| formula | case | functional | remark | Gibbs free energy at 25 °C of the upper point relative to the lower point (points taken from the ωB97M-V barrier) [kJ mol⁻¹] |
|---|---|---|---|---|
| reaction in which water breaks the Si-H bond of aqueous SiH(OH)2-H | 3 further explicit waters, in pure water, associative path | B3LYP-D4/C-PCM | this method missed its lab check | 106.7 |
| oxidation of the Ge-H bond of GeH2(SiH3)-H (SiGe cluster model) by H2O2(aq) with HCl(aq) | 3 further explicit waters, etchant at 1 mol/L, its parts already together, one-step oxidation | B3LYP-D4/C-PCM | this method missed its lab check; B3LYP-D4 and ωB97M-V disagree, so the saddle may be misplaced; ωB97M-V's barriers for Ge and SiGe are far above those from measured etch rates | 97.7 |